Crystal	Case	Theory	Remark	Result
homogeneous gas reaction in which RuF5 and SiH2Cl2 swap ligands to yield RuClF4 and SiH2ClF	-	PBE0-D3(BJ)//ωB97X-D3(BJ)	not checked against measurements	reaction enthalpy at 298 K -103.4 kJ/mol
gas-phase reaction Al(CH3CH(CH3)O)Cl2 → Al(CH3)Cl2 + CH3CHO	-	CCSD(T)//PBE0-D3(BJ)	not checked against measurements	reaction enthalpy at 298 K 162.5 kJ/mol
gas-phase abstraction Ni(acac)2 + CH3 → Ni(CH3C(O)CHC(CH2)O)(acac) + CH4	acac: acetylacetonate	PW6B95-D3(BJ)//ωB97X-D3(BJ)	the same calculation in ωB97M-V missed its lab check on transition metals' reaction enthalpies; a ground state's spin is unsure	reaction enthalpy at 298 K -53.2 kJ/mol
homogeneous gas reaction AlF<sub>3</sub> + SiCl<sub>2</sub> → Al(SiCl<sub>2</sub>F)F<sub>2</sub> (bond insertion)	-	ωB97M-V//ωB97X-D3(BJ)	-	reaction enthalpy at 298 K -97.0 kJ/mol; Gibbs energy of reaction at 100 °C and 1 bar -43.0 kJ/mol; Gibbs energy of reaction at 200 °C and 1 bar -27.6 kJ/mol; Gibbs energy of reaction at 300 °C and 1 bar -12.2 kJ/mol; Gibbs energy of reaction at 400 °C and 1 bar 3.1 kJ/mol